DFT results

[r²SCAN] Na3P (trisodium phosphide) (P213, cubic): density = 1.97 g/cm^3, ΔE vs. competing phases = 51 meV/atom; vs expt.: Na3P (P63/mmc): density = 1.74 g/cm³
[r²SCAN] F2 Hf1 Mg1 O2 (Cmmm, orthorhombic): volume per atom = 12 Å^3/atom
[r²SCAN+rVV10] Ga1 Rb1 Te2 (C2/m, monoclinic): total magnetic moment per atom = 0.0 Bohr magnetons per atom
[r²SCAN] Ba1 P2 Th1 (R-3m, rhombohedral): density = 5.96 g/cm^3, ΔE vs. competing phases = -55 meV/atom, cohesive energy = 5.28 eV/atom